DFT results

- TaNb3As2P2 (Cm): PET-OMat-S (machine-learned potential) volume 17.0 Å³/atom
- Ga2In3As5 (R3m), +1.6% equibiaxial strain in (11-20): DFT-HSE06 calculated band gap 0.16 eV
- cubic NbC: DFT-PBE density of states within about 0.2 eV of the Fermi level 0.373 states/eV per atom, mean Fermi velocity 7.997 10⁵ m/s, shear modulus (Hill average) 200.9 GPa, Young's modulus (Hill average) 493.2 GPa, elastic constant C11 660.7 GPa, elastic constant C12 122.0 GPa; vs measured: shear modulus = 167 GPa (average shear modulus), Young's modulus = 580 GPa, C11 = 620 GPa (rock salt, single crystal), C12 = 200 GPa (rock salt, single crystal)
- Bi2In2LuAs (P-6m2), at 0.5 GPa: DFT-PBE calculated band gap 0.00 eV
- TaAlSr2O6 (P4/mmm): DFT-r2SCAN volume 12.1 Å³/atom
- K2NaAsCl6 (Fm-3m), at 2 GPa: GW (G₀W₀@PBE) calculated band gap 4.89 eV
- TaWNbSi6 (Fmm2): DFT-PBE density of states within about 0.2 eV of the Fermi level 0.259 states/eV per atom
- Nb2Se5 (I4/mmm): DFT-PBEsol volume 39.0 Å³/atom